First-principles data

* diamond cubic Si (Fd-3m), interstitial Co, charge 0, spin 1/2, about D3d symmetry, nucleus: Co with 6 Si at 2.33 Å, part of the defect and with the most spin: HSE (remark: transition-metal guests' couplings missed their lab check; not HSE06's ground state; the orbital term is left out, and may be large) smallest-magnitude principal value of the ⁵⁹Co hyperfine tensor -26.0 MHz, principal component of A(⁵⁹Co) with intermediate magnitude -26.0 MHz, largest-magnitude principal value of the ⁵⁹Co hyperfine tensor 368 MHz, core-polarization contribution to the isotropic hyperfine coupling of ⁵⁹Co -281 MHz